{"compound": "Cu3N (copper nitride)", "space_group": "Pm-3m", "system": "Cr atom occupying a Cu lattice site, with 8.33% chromium", "method": "HSEsol", "calculated HOMO-LUMO energy gap ΔE_HL [eV]": 0.187, "M_tot per cell [μB]": 5}
{"compound": "stannite copper cadmium tin selenide", "system": "Ti atom occupying a Cu lattice site, 1/10 substitution", "method": "DFT-PBEsol", "calculated HOMO-LUMO energy gap ΔE_HL [eV]": 0.000}
{"compound": "InGa3Al4Se8", "space_group": "P3m1", "system": "Fe atom occupying a Ga lattice site (site 3 of 3), 1/9 substitution", "method": "HSE06+D3(BJ)", "calculated HOMO-LUMO energy gap ΔE_HL [eV]": 1.151, "M_tot per cell [μB]": 3, "highest spin magnetic moment among all atomic sites [μB]": 3.260}
{"compound": "4H-Ge", "space_group": "P63/mmc", "method": "optPBE-vdW", "calculated HOMO-LUMO energy gap ΔE_HL [eV]": 0.000}
{"compound": "TiI2O7", "space_group": "Cmc21", "system": "neutral I interstitial, simulation box of 40 atoms", "method": "DFT (LDA)", "remark": "doubtful: the cell's symmetry or starting geometry may have kept it from a lower structure", "calculated HOMO-LUMO energy gap ΔE_HL [eV]": 0.000}
{"compound": "Ga4Al3As6Sb", "space_group": "R3m", "system": "Si atom occupying a Ga lattice site (site 1 of 4), 1/12 substitution", "method": "r2SCAN+D3(BJ)", "calculated HOMO-LUMO energy gap ΔE_HL [eV]": 0.000}
{"compound": "Al2B4N5As", "space_group": "Cm", "system": "neutral Al vacancy defect (site 1 of 2), simulation box of 24 atoms", "method": "DFT-HSE06", "calculated HOMO-LUMO energy gap ΔE_HL [eV]": 0.000}
{"compound": "ReSi11N16", "space_group": "P1", "method": "DFT-r2SCAN", "calculated HOMO-LUMO energy gap ΔE_HL [eV]": 0.686}
{"compound": "In2Al5P4As3", "space_group": "R3m", "system": "neutral As vacancy defect (site 3 of 3), simulation box of 42 atoms", "method": "DFT-r2SCAN", "calculated HOMO-LUMO energy gap ΔE_HL [eV]": 0.000}
{"compound": "HfZr3S4Se4", "space_group": "P1", "system": "Bi atom occupying a S lattice site (site 2 of 4), 1/8 substitution", "method": "HSE06+D3(BJ)", "remark": "doubtful: the cell isn't fully relaxed", "calculated HOMO-LUMO energy gap ΔE_HL [eV]": 0.000}
{"compound": "Ag3In2GaSe6", "space_group": "C2", "system": "Pb atom occupying an In lattice site (site 1 of 3), 1/4 substitution", "method": "LMBJ", "calculated HOMO-LUMO energy gap ΔE_HL [eV]": 0.035}
{"compound": "BeHg6Te7", "space_group": "R3", "system": "Zn atom occupying a Hg lattice site (site 1 of 2), 1/12 substitution", "method": "DFT-r2SCAN", "calculated HOMO-LUMO energy gap ΔE_HL [eV]": 0.168}
{"compound": "In2Al2N3P", "space_group": "Pm", "system": "neutral In-on-P antisite (next to 2 Al and 2 In), 32-atom cell", "method": "DFT-HSE06", "calculated HOMO-LUMO energy gap ΔE_HL [eV]": 0.000}
{"compound": "GaAl5As4Sb2", "space_group": "P3m1", "system": "Pb substituting for Al (site 2 of 5), 1 in 20", "method": "DFT-HSE06", "calculated HOMO-LUMO energy gap ΔE_HL [eV]": 0.000}
{"compound": "CdHg3Te4", "space_group": "R3m", "system": "neutral Hg vacancy defect (site 1 of 3), simulation box of 32 atoms", "method": "DFT-PBEsol", "calculated HOMO-LUMO energy gap ΔE_HL [eV]": 0.000}
{"compound": "LiSc2NbN4", "space_group": "Fmm2", "system": "neutral Li vacancy defect, simulation box of 32 atoms", "method": "HISS", "calculated HOMO-LUMO energy gap ΔE_HL [eV]": 0.809, "highest spin magnetic moment among all atomic sites [μB]": 0.461}